Computed values

compound; case; method; remark; result
low-density a-InGaZnO4 (ρ = 4.75 g/cm³); O atom (bonded to 1 In, 1 Ga and 1 Zn at 1.83 to 2.09 Å) (the higher in coupling of 2 such), defect-free quenched configuration #7; r2SCAN; "such values missed their lab check; a learned potential made the glass"; "¹⁷O C_Q 5.15 MHz; asymmetry parameter η of the electric field gradient tensor 0.64"
rearranged form of α-cristobalite SiO2(101) with NH2, after replacing 1.2 NH2 per nm² by Cl; in-plane supercell area: 1.63 nm2; r2SCAN+rVV10; the surface is metastable, as it has a lower form; back bonds broken per computational cell 0.0